Simulation summary

DFT (r2SCAN) run on ZnPt (P-6m2), on the lattice of LiPt finished: DOS near E_F (about ±0.2 eV) = 0.481 states/eV per atom, average Fermi velocity = 7.452 10⁵ m/s, ħω_p (directional average) = 8.278 eV, in-plane Drude plasma frequency = 7.582 eV, ω_p ∥ c = 9.519 eV, orientationally averaged ρλ figure of merit = 6.880 10⁻¹⁶ Ω m²
DFT (PBEsol) run on AgTi3 (I4/mmm, No. 139) finished: DOS near E_F (about ±0.2 eV) = 1.460 states/eV per atom, average Fermi velocity = 2.003 10⁵ m/s, ħω_p (directional average) = 3.658 eV, in-plane Drude plasma frequency = 4.021 eV, ω_p ∥ c = 2.790 eV, orientationally averaged ρλ figure of merit = 9.808 10⁻¹⁶ Ω m²
DFT (r2SCAN) run on Rh3Ag (P4/mmm, No. 123) finished: DOS near E_F (about ±0.2 eV) = 0.980 states/eV per atom, average Fermi velocity = 4.085 10⁵ m/s, Voigt–Reuss–Hill shear modulus = 96.55 GPa, isotropic Young's modulus in the Voigt–Reuss–Hill (VRH) scheme = 250.6 GPa, elastic stiffness coefficient c11 = 381.9 GPa, elastic stiffness coefficient c12 = 104.7 GPa
DFT (PBE) run on SrRh2 (Fd-3m) finished: DOS near E_F (about ±0.2 eV) = 1.184 states/eV per atom
revPBE run on TiMoC (P3m1, No. 156) finished: DOS near E_F (about ±0.2 eV) = 0.626 states/eV per atom, average Fermi velocity = 1.966 10⁵ m/s
DFT (PBE) run on YTe (P-6m2, No. 187) finished: DOS near E_F (about ±0.2 eV) = 1.326 states/eV per atom, average Fermi velocity = 2.760 10⁵ m/s
DFT (LDA) run on purple plague (AuAl2) (Fm-3m, No. 225) finished: DOS near E_F (about ±0.2 eV) = 0.300 states/eV per atom, average Fermi velocity = 10.93 10⁵ m/s
RPBE run on Ni3In2S2 shandite finished: DOS near E_F (about ±0.2 eV) = 0.462 states/eV per atom
PBEsol+SOC run on HfNbC2 (P-6m2, No. 187) finished: DOS near E_F (about ±0.2 eV) = 0.688 states/eV per atom, average Fermi velocity = 3.074 10⁵ m/s
DFT (PBE) run on hcp Re, (10-10) in-plane biaxial strain of +1.5% finished: DOS near E_F (about ±0.2 eV) = 0.820 states/eV per atom, energy relative to the unstrained structure = 13.29 meV atom⁻¹, mean biaxial stress (tension positive) = 9.573 GPa
DFT (LDA) run on rock-salt TaC (Fm-3m), at 4 GPa finished: DOS near E_F (about ±0.2 eV) = 0.305 states/eV per atom, average Fermi velocity = 9.745 10⁵ m/s
rev-vdW-DF2 run on ZrTa2C3 (P-3m1) finished: DOS near E_F (about ±0.2 eV) = 0.292 states/eV per atom